DFT results

## Nd2Al2B9 in I4/mmm, no. 139
r2SCAN results
remark: 4f moments left out
total magnetic moment per atom: 0.00 μB per atom

## Ag2Nb3Se6 in Pbcn, no. 60
r2SCAN results
total magnetic moment per atom: 0.00 μB per atom

## CoPd2Sn3Te3 in Pca21
r2SCAN results
total magnetic moment per atom: 0.00 μB per atom

## BeGaAsTe in Pmn21, no. 31
r²SCAN+rVV10 results
total magnetic moment per atom: 0.00 μB per atom

## Re7Os in Fm-3m, no. 225
r2SCAN results
total magnetic moment per atom: 0.00 μB per atom

## gold in Pmmm, no. 47
r²SCAN+rVV10 results
total magnetic moment per atom: 0.00 μB per atom

## CuTiSe2 in R3m, no. 160
optB86b-vdW results
total magnetic moment per atom: 0.00 μB per atom

## NaAgBeSiS4 in C2221, no. 20
r2SCAN results
total magnetic moment per atom: 0.00 μB per atom

## CsIr2Al9 in P6/mmm, no. 191
r2SCAN results
total magnetic moment per atom: 0.00 μB per atom

## KB3C3N2 in P-6m2, no. 187
r2SCAN results
total magnetic moment per atom: 0.00 μB per atom

## Bi2Sn5O13 in P-1, no. 2
r²SCAN+rVV10 results
total magnetic moment per atom: 0.00 μB per atom

## cupric chromate in P21, no. 4
r²SCAN+U+rVV10 results
total magnetic moment per atom: 0.00 μB per atom

## Ra2S in P-3m1, no. 164
r²SCAN+D4 results
total magnetic moment per atom: 0.00 μB per atom

## RbTi3TaSi6As2 in Amm2
r2SCAN results
total magnetic moment per atom: 0.00 μB per atom

## RhCuAs in P4/nmm, no. 129
r2SCAN results
total magnetic moment per atom: 0.00 μB per atom

## Rb4Bi2Si2O7(CO3)2 in C2, no. 5
r²SCAN+rVV10 results
total magnetic moment per atom: 0.00 μB per atom

## Y2Cu15 in R-3m, no. 166
r2SCAN results
total magnetic moment per atom: 0.00 μB per atom

## CsBeAlTe2Se in C2221
r²SCAN+rVV10 results
total magnetic moment per atom: 0.00 μB per atom

## Li6InN3 in P-1
r2SCAN results
total magnetic moment per atom: 0.00 μB per atom

## Zr3Ti6SbO20 in P1, no. 1
r2SCAN results
total magnetic moment per atom: 0.00 μB per atom

## Rh3Pd5Zn6Te in Pmm2, no. 25
r2SCAN results
total magnetic moment per atom: 0.00 μB per atom

## KAgO in I4/mmm, no. 139
HSE06 results
total magnetic moment per atom: 0.00 μB per atom

## RbYHf2O6 in P21/c, no. 14
r²SCAN+rVV10 results
total magnetic moment per atom: 0.00 μB per atom

## CsIr8Zn2Al4As2 in P4/mmm, no. 123
r2SCAN results
total magnetic moment per atom: 0.00 μB per atom

## LiCaB10 in Cmmm, no. 65
r2SCAN results
total magnetic moment per atom: 0.00 μB per atom

## KErTe2 in R-3m
r²SCAN+rVV10 results
remark: 4f moments left out
total magnetic moment per atom: 0.00 μB per atom

## BaTa4O6 in P4/mmm, no. 123
r2SCAN results
total magnetic moment per atom: 0.00 μB per atom

## ZnWN2 in P63/mmc
r²SCANh results
total magnetic moment per atom: 0.00 μB per atom

## Sc2HfN in R-3m, no. 166
r2SCAN results
remark: the magnetic order is undecided
total magnetic moment per atom: 0.00 μB per atom

## RbBa3Ir6O19 in R3, no. 146
r2SCAN results
total magnetic moment per atom: 0.00 μB per atom

## CsSrRu3RhAs4 in Pmm2, no. 25
r2SCAN results
total magnetic moment per atom: 0.00 μB per atom

## BaIr2Sb2 in C2/c, no. 15
r²SCAN+rVV10 results
total magnetic moment per atom: 0.00 μB per atom